[r²SCAN+rVV10] EuAu₂Cl₈ (space group I422, no. 97): EFG tensor eigenvalue V_zz for Au = -0.92 ×10²¹ V/m², EFG asymmetry (Au) = 0.68, magnitude of e²qQ/h at the Au site = 12.1 MHz, Au NQR frequency ν_NQR (highest line) = 6.51 MHz
[r2SCAN meta-GGA] Cu₂HgGeSeS₃ (space group Cm, no. 8): EFG tensor eigenvalue V_zz for Hg = 10.6 ×10²¹ V/m², EFG asymmetry (Hg) = 0.45
[r2SCAN meta-GGA] Ca₄PdPt (space group C2/c, no. 15): EFG tensor eigenvalue V_zz for Pt = 9.77 ×10²¹ V/m², EFG asymmetry (Pt) = 0.62
[r2SCAN meta-GGA] La₂PtAu (space group Amm2, no. 38): EFG tensor eigenvalue V_zz for Pt = 16.1 ×10²¹ V/m², EFG asymmetry (Pt) = 0.38, EFG tensor eigenvalue V_zz for Au = 17.3 ×10²¹ V/m², EFG asymmetry (Au) = 0.28, magnitude of e²qQ/h at the Au site = 229 MHz, Au NQR frequency ν_NQR (highest line) = 116 MHz
[r²SCAN+rVV10] La₄N (space group Pm-3m, no. 221): EFG tensor eigenvalue V_zz for N = 0.27 ×10²¹ V/m², EFG asymmetry (N) = 0.00, magnitude of e²qQ/h at the N site = 0.132 MHz, N NQR frequency ν_NQR (highest line) = 0.099 MHz
[r2SCAN meta-GGA] Ca3PtIn3Si2 (space group P-62m): EFG tensor eigenvalue V_zz for Pt = 10.0 ×10²¹ V/m², EFG asymmetry (Pt) = 0.00
[r2SCAN meta-GGA] Ca₂Au₅Si (space group I4mm, no. 107): EFG tensor eigenvalue V_zz for Si = 0.48 ×10²¹ V/m²
[r²SCAN+rVV10] RbAuTe₄ (space group C2/c, no. 15): EFG tensor eigenvalue V_zz for Au = 28.2 ×10²¹ V/m², EFG asymmetry (Au) = 0.18
[r2SCAN meta-GGA] Sc₅Mg₄Au (space group P4/mmm, no. 123): EFG tensor eigenvalue V_zz for Au = -14.1 ×10²¹ V/m², EFG asymmetry (Au) = 0.00, magnitude of e²qQ/h at the Au site = 187 MHz, Au NQR frequency ν_NQR (highest line) = 93.4 MHz
[r2SCAN meta-GGA] VRhPtZn (space group P4mm): EFG tensor eigenvalue V_zz for Pt = 9.40 ×10²¹ V/m², EFG asymmetry (Pt) = 0.00
[r2SCAN meta-GGA] RhPtZn₆ (space group Fmmm, no. 69): EFG tensor eigenvalue V_zz for Pt = -17.6 ×10²¹ V/m², EFG asymmetry (Pt) = 0.58
[r²SCAN+rVV10] Cs2Hg2SnCl4 (space group I4/mmm): EFG tensor eigenvalue V_zz for Hg = -37.9 ×10²¹ V/m², EFG asymmetry (Hg) = 0.00